First-principles data

hexagonal La2O3 in P-3m1, Y on La's site next to a vacancy of O, charge +1, spin 1/2, on the O site with 6 La at a mean 2.73 Å, about Cs symmetry, nucleus: La with 7 O at 2.35 to 2.74 Å, 7.33 Å from the atom with the most spin | PBEsol on HSE06 geometries (remark: the isotropic part lacks core polarization) | isotropic ¹³⁹La hyperfine coupling a: 14.6 MHz | axial ¹³⁹La hyperfine coupling b (A∥ = a + 2b): 0.20 MHz